First-principles data

| Crystal | System | Theory | Remark | Quadrupole coupling C_Q of ⁷¹Ga [MHz] | Field-gradient asymmetry η |
|---|---|---|---|---|---|
| a-InGaZnO4 | Ga atom (bonded to 4 O; 3.34 Å from the defect) at an O vacancy (charge +2; the missing O was bonded to 3 In and 1 Zn; nearest metals Zn at 1.7 Å, In at 2.2 Å, In at 2.3 Å, Ga at 3.1 Å and Ga at 3.3 Å) | r2SCAN meta-GGA | such values missed their lab check; a learned potential made the glass; includes a lasting rearrangement of the glass | 21.4 | 0.20 |